Computed values

1. MnGa2SbO8 in No. 65: DFT-HSE06 (remark: doubtful: it includes the strain energy of another functional's geometry) ΔH_f -1.49 eV per atom
2. Mg2Ag3Cd3 in No. 187: PET-OMAD-S (machine-learned potential) ΔH_f -0.15 eV per atom
3. Fe2NiSi in No. 123: DFT (LDA) ΔH_f -0.37 eV per atom
4. CdCrSi4O10 in P4/ncc, on the lattice of MgCrSi4O10: DFT-PBEsol largest local magnetic moment (spin contribution) 3.041 μ_B
5. AgCu3 in No. 129: rSCAN (remark: doubtful: it includes the strain energy of another functional's geometry) ΔH_f 0.05 eV per atom
6. C16H4F6N2S2 in No. 2: DFT-r2SCAN (remark: doubtful: it includes the strain energy of another functional's geometry) ΔH_f -0.38 eV per atom
7. IrGe in No. 12: DFT-r2SCAN bulk modulus B_0 201 GPa
8. FeCo4Sn in No. 12: MACE-MPA-0 (machine-learned potential) ΔH_f 0.09 eV per atom